Calculated properties

Compound, Symmetry, Functional, Result
tetragonal Ba2HfMoO6, I4/mmm, r2SCAN+U, "sizes of spin moments (with spin-orbit coupling, Mo) 1.08 μB"
monoclinic SrFePuO5, C2/c, r2SCAN+U, "sizes of spin moments (with spin-orbit coupling, Fe) 3.75 μB; sizes of spin moments (with spin-orbit coupling, Pu) 2.55 μB"
tetragonal Cs2USCl5, I4mm, r2SCAN+U, "sizes of spin moments (with spin-orbit coupling, U) 1.04 μB"
cubic Fe4BiSb12, Im-3, r²SCAN, "sizes of spin moments (with spin-orbit coupling, Fe) 1.86 μB"
NaTl2NpCl6, C2/m, r2SCAN+rVV10, "sizes of spin moments (with spin-orbit coupling, Np) 3.54 μB"
TlHgRuCl6, C2, r2SCAN+rVV10, "sizes of spin moments (with spin-orbit coupling, Ru) 0.71 μB; net spin moment (with spin-orbit coupling) 0.99 μB per formula unit"
tetragonal PuF5, I4/m, r2SCAN+rVV10, "sizes of spin moments (with spin-orbit coupling, Pu) 2.47 μB"
orthorhombic Rb2Pt3CmS6, Fmmm, r2SCAN+rVV10, "sizes of spin moments (with spin-orbit coupling, Cm) 6.45 μB; net spin moment (with spin-orbit coupling) 5.96 μB per formula unit"